Calculated properties

[DFT (r2SCAN)] rock-salt MgSe, +2.4% uniaxial strain along [001], other dimensions held: energy relative to the unstrained cell = 4.103 meV/atom, uniaxial stress, positive in tension = 2.623 GPa
[PET-OMAD-S (machine-learned potential)] trigonal MgCdSSe (P3m1, #156), -1% biaxial strain in the (0001) plane: energy relative to the unstrained cell = 1.315 meV/atom, mean in-plane stress, positive in tension = -0.842 GPa
[PET-OMat-S (machine-learned potential)] Y2ScInN4 (Cmmm), -2.4% biaxial strain in the (001) plane: energy relative to the unstrained cell = 17.68 meV/atom, mean in-plane stress, positive in tension = -8.974 GPa
[DFT (r2SCAN)] monoclinic LaHS2 (P2_1/m, #11), -3% uniaxial strain along [100], other dimensions held: energy relative to the unstrained cell = 5.835 meV/atom, uniaxial stress, positive in tension = -2.855 GPa